Computed values

formula, space group, system, method, workfunction [eV]
La2PtGa, #11, "(010)-oriented surface, slab thickness = 6.5 Å", r²SCAN+SOC, 3.12
Ta3WC3, R3m, "(11-20) surface, 7.7 Å film", DFT-r2SCAN, 4.04
Pd2Au2Al, #139, "(001)-oriented surface, slab thickness = 9.0 Å", HISS, 4.82
NiSe, P-3m1, "sheet, 1 layer", BEEF-vdW, 5.03
Y4RuCu3, -, "slab model of the (110) surface, around 7 angstroms thick, outermost copper swapped out for zinc", DFT-PBEsol, 3.63
Sc2W2C3, #12, "(001)-oriented surface, slab thickness = 10.3 Å", DFT-r2SCAN, 4.39
Sc4FeBi, #15, "(001)-oriented surface, slab thickness = 10.3 Å", DFT-r2SCAN, 3.24
CrIr2, -, "slab model of the (001) surface, ~8 Å slab cut parallel to the {0001} planes of the hexagonal parent structure", SCAN+rVV10, 5.42
Pd6Cu2Ge, #189, "(10-10)-oriented surface, slab thickness = 18.8 Å", r²SCAN+D3(BJ)+SOC, 4.74
ScZr3In3, -, "slab model of the (0001) surface, around 12 Å in thickness, indices relative to the ordered structure's axes", HISS, 3.94
CaZn3Ga, #107, "(100)-oriented surface, slab thickness = 8.3 Å", DFT-HSE06, 3.34
Y3FeAg, #11, "(010)-oriented surface, slab thickness = 3.8 Å", vdW-DF2, 2.34